| Crystal | System | Functional | Remark | E_CBM - E(+1/-1) [eV] | E(+1/-1) - E_VBM [eV] |
|---|---|---|---|---|---|
| substitutional N at the O site in amorphous InGaZnO4 quenched at 3 K/ps | at an O site originally bonded to Ga at 1.84 Å, In at 2.06 Å, In at 2.12 Å | HISS | a learned potential made the glass; not checked against measurements, and a related check on crystals missed; one site in one model | 1.55 | 2.04 |